Simulation summary

With r²SCAN, we obtain for the (111) face of Zr₂Ir₆B (Fm-3m, cubic) (top layer ZrIr₃, then B) a shift of the outer Zr atoms toward the vacuum, relative to the slab midplane of 0.00 Å and a shift of the outer Ir atoms toward the vacuum, relative to the slab midplane of -0.10 Å.

Calculations on the (100) surface of Ge2TeSe (Pm) (ending in half a plane of Te over Ge) with r²SCAN+rVV10 yield a surface energy γ̄ (mean of top and bottom surfaces) of 0.53 J/m² and a tensile surface stress averaged over both faces and all in-plane directions of 0.9 N/m.